Calculated properties

formula; symmetry; theory; remark; excess enthalpy over a mechanical mixture of Imm2 HfScW2Mo2 and Imm2 HfScW2V2 [meV atom⁻¹]
HfScW2VMo; Cm, no. 8; WC; doubtful: it includes the strain energy of another functional's geometry; -17.50